Simulation summary

HSE06 predicts that Nb5Tl in Cmmm has an electronic DOS in a window of about ±0.4 eV centered on the Fermi energy of 0.643 states/eV per atom.
r2SCAN predicts that Ga3In3P2Sb4 in Cm has an electronic DOS in a window of about ±0.4 eV centered on the Fermi energy of 0.083 states/eV per atom.
r2SCAN+SOC predicts that an antimony substitutional on molybdenum (SbMo) in WC-type MoN in P-6m2 (25% Sb doping) has an electronic DOS in a window of about ±0.4 eV centered on the Fermi energy of 0.420 states/eV per atom.
r2SCAN predicts that BiCaCoLa2 in P2/m has an electronic DOS in a window of about ±0.4 eV centered on the Fermi energy of 0.544 states/eV per atom.
PBEsol gives a zinc substitutional on platinum (ZnPt) (4-fold site) in AlGa2Pt4Y in R-3m (1/16 substitution) an electronic DOS in a window of about ±0.4 eV centered on the Fermi energy of 0.321 states/eV per atom.
r2SCAN+D3(BJ)-ATM predicts that Ag7AlAu3 in P3 has an electronic DOS in a window of about ±0.4 eV centered on the Fermi energy of 0.267 states/eV per atom.
HSE06 gives Cu substituting for Mg in MgRh3B in C2 (1 in 6) an electronic DOS in a window of about ±0.4 eV centered on the Fermi energy of 0.512 states/eV per atom.
PBEsol predicts that a neutral gold-on-bismuth antisite defect (AuBi) in AuBi2Pd3Sb6 in R-3 (48-atom simulation cell) has an electronic DOS in a window of about ±0.4 eV centered on the Fermi energy of 0.415 states/eV per atom.
HSE06 predicts that a neutral selenium-on-tellurium antisite defect (SeTe) (site 4 of 5) in Sb4SeTe5 in Imm2 (30-atom simulation cell) (remark: doubtful: the cells may differ in a second way, such as a distortion that only some of them made, so their differences needn't come from the stated change) has an electronic DOS in a window of about ±0.4 eV centered on the Fermi energy of 0.443 states/eV per atom.
r2SCAN-L predicts that HfPt9Sc2 in P4/mmm has an electronic DOS in a window of about ±0.4 eV centered on the Fermi energy of 0.549 states/eV per atom.
PBEsol gives Al4ScW2 in I4/mmm an electronic DOS in a window of about ±0.4 eV centered on the Fermi energy of 0.467 states/eV per atom.
GAM predicts that V3Mo5N8 in P-3m1 has an electronic DOS in a window of about ±0.4 eV centered on the Fermi energy of 0.511 states/eV per atom.
r2SCAN gives Y3Zn in P4/mmm an electronic DOS in a window of about ±0.4 eV centered on the Fermi energy of 1.204 states/eV per atom.
LDA (VWN) gives Ti2C in Fd-3m an electronic DOS in a window of about ±0.4 eV centered on the Fermi energy of 0.556 states/eV per atom.
HSE06 predicts that V substituting for Si in FeSi in Pm-3m (1 in 16) (remark: doubtful: the average over energy may be far from the value at the Fermi level itself, and can even change the other way) has an electronic DOS in a window of about ±0.4 eV centered on the Fermi energy of 0.583 states/eV per atom.
r2SCAN+D3(BJ) gives a phosphorus substitutional on sulfur (PS) (site 4 of 4) in S8TaW3 in Imm2 (1/16 substitution) an electronic DOS in a window of about ±0.4 eV centered on the Fermi energy of 0.248 states/eV per atom.
PBEsol predicts that a neutral missing silver atom (VAg) in AgInScY in F-43m (32-atom simulation cell) has an electronic DOS in a window of about ±0.4 eV centered on the Fermi energy of 0.896 states/eV per atom.
r2SCAN gives Cu substituting for Pd (site 3 of 4) in HfPd9Zn2 in P4/mmm (1 in 18) an electronic DOS in a window of about ±0.4 eV centered on the Fermi energy of 0.683 states/eV per atom.
HISS predicts that CGe8Si in Imm2 has an electronic DOS in a window of about ±0.4 eV centered on the Fermi energy of 0.013 states/eV per atom.
vdW-DF-cx gives Mg2RhZr in C2/m an electronic DOS in a window of about ±0.4 eV centered on the Fermi energy of 0.599 states/eV per atom.
LDA gives a neutral missing aluminum atom (VAl) (6-fold site) in Al7Cu2Sc3 in C2/m (36-atom simulation cell) an electronic DOS in a window of about ±0.4 eV centered on the Fermi energy of 0.502 states/eV per atom.
r2SCAN+SOC predicts that a bismuth substitutional on tin (BiSn) (site 3 of 3) in Si3Sn in Pm (1/6 substitution) has an electronic DOS in a window of about ±0.4 eV centered on the Fermi energy of 0.193 states/eV per atom.
TM gives Pd2Si in P31m an electronic DOS in a window of about ±0.4 eV centered on the Fermi energy of 0.223 states/eV per atom.
r2SCAN+rVV10 gives Ru3Al2Ge in P2/m an electronic DOS in a window of about ±0.4 eV centered on the Fermi energy of 0.549 states/eV per atom.